Crystal  Case  Method  log₁₀ rate constant (s⁻¹) at 200 °C  log₁₀ rate constant (s⁻¹) at 300 °C  log₁₀ rate constant (s⁻¹) at 400 °C
H penetration into stepped Ru(10$\bar{1}$5)  1.0 H/nm², most stable surface site → most stable subsurface site within the top 2.15 Å, no tunneling correction  rev-vdW-DF2 + harmonic transition-state theory  -1.0  1.4  3.1